ordered In0.875Ga0.125Se (space group No. 8) by MACE-MPA-0+D3(BJ) (machine-learned potential) (remark: without LO-TO splitting) -> highest zone-center phonon frequency 248 cm-1
Ti6ZrGe4 (space group No. 166) by PET-OMat-S (machine-learned potential) (remark: without LO-TO splitting) -> highest zone-center phonon frequency 318 cm-1